At the r2SCAN meta-GGA level, TiTaSi4 (space group F222) shows a DOS within ~0.4 eV of EF of 0.256 states/eV per atom. According to MS2, a neutral Ta vacancy (VTa) (site 1 of 3) in HfTa2C3 (space group P-3m1) (calculated in a cell of 48 atoms) has a DOS within ~0.4 eV of EF of 0.269 states/eV per atom. According to vdW-DF-cx, potarite (PdHg) has a DOS within ~0.4 eV of EF of 0.301 states/eV per atom. According to vdW-DF-C09, Sn incorporated on the Bi sublattice (SnBi) in β-Bi2Pd (1-in-18 doping, with -1.2% equibiaxial strain parallel to (001)) has a DOS within ~0.4 eV of EF of 0.374 states/eV per atom.